Simulation summary

1. intermetallic Cd4Co (#87), (001)-plane biaxial strain: +0.75%: DFT-r2SCAN softest optical mode frequency at q = 0 (negative if unstable) 28.80 cm^-1
2. intermetallic LaAu2Zn2 (#139), uniaxial strain ∥ [001]: +1.5%: DFT-HSE06 softest optical mode frequency at q = 0 (negative if unstable) 58.82 cm^-1